## substitutional C on the Si sublattice at the B20 CoSi(001)/bcc Ta(110) coincidence interface, interface of 6:15 surface cells, lattices rotated 1° relative to each other, Ta strain components 2.7% and -3.2%, one Si atom per 1.15 nm² replaced by the solute at 0.7 Å from the interface
r2SCAN meta-GGA results
remark: not checked against measurements; an idealized interface, with no sites tried inside the Ta; r2SCAN probably overstates its magnetism; a lower structure may exist; a lower, rearranged form isn't counted; may not be fully relaxed; the host has moments that may be an artifact; the interface was relaxed in a higher electronic state
E_seg vs. substitutional solute in bulk CoSi (E_seg < 0: segregation favored): -3.01 eV

## Al replacing Co at the commensurate interface of B20 CoSi(001) with O-terminated α-quartz SiO2(0001), substitutional solute on the Co sublattice at 1.8 Å from the interfacial plane, 1.54 nm² per solute, 8:7 supercell matching, rotation 0°, in-plane strain in SiO2 of 2.9% and 1.8%
r2SCAN meta-GGA results
remark: not checked against measurements; an idealized interface, with no sites tried inside the SiO2; the partner has distorted; r2SCAN probably overstates its magnetism; the host has moments that may be an artifact; the interface was relaxed in a higher electronic state
E_seg vs. substitutional solute in bulk CoSi (E_seg < 0: segregation favored): -1.74 eV